First-principles data

Calculations on VSeS in P3m1 (3 + 3 superlattice) with HSE06+D3(BJ) yield a calculated band gap of 0.0 eV.
With GGA-PBEsol, we obtain for YSiGe in P6/mmm (1 + 1 superlattice) a density of states within about 0.4 eV of the Fermi level of 0.473 states/eV per atom.
With GGA-PBEsol, we obtain for Nb₂Cu in I4/mcm an energy of formation of 0.1 eV/atom.
With GGA-PBEsol, we obtain for antiperovskite Sr₃SnO an energy of formation of -1.6 eV/atom.